AlTa₂C MAX phase, Zr-on-Ta substitution, 25% Zr-doped | OFR2 | density of states within about 0.4 eV of the Fermi level 0.332 states/eV per atom
AgAu₂Pd₆ (C2/m, no. 12) | r²SCAN | lattice constant a 8.950 Å | lattice constant b 3.933 Å | lattice constant c 8.464 Å | density 13.39 g/cm³ | mean distance to the nearest neighbour 2.789 Å | β of the conventional cell 108.3 °
Cu₂PtTi (P2₁/m, no. 11) | PET-OMat-S (machine-learned potential) | energy of formation -0.45 eV/atom
Ba2Pd3Ga4Sn (C222), La substituting for Ba, 1 in 6 | r²SCAN | density of states within about 0.4 eV of the Fermi level 0.515 states/eV per atom